At the r²SCAN with HSE06 band edges level, Li on the Mg site (Li_Mg) in orthorhombic MgPdPt₂O₆ [Cmmm, orthorhombic] shows an ε(-1/0) − Ev of 0.12 eV and an Ec − ε(-1/0) of 2.05 eV.
At the r²SCAN with HSE06 band edges level, a Fe monovacancy (V_Fe) in marcasite iron ditelluride [Pnnm, orthorhombic] (growth conditions giving the lowest defect formation energy) (remark: further charges may be stable) shows a formation energy (charge +2, Fermi level at VBM) of 1.45 eV, a formation energy (charge -1, Fermi level at VBM) of 1.27 eV and a formation energy (charge -2, Fermi level at VBM) of 1.75 eV.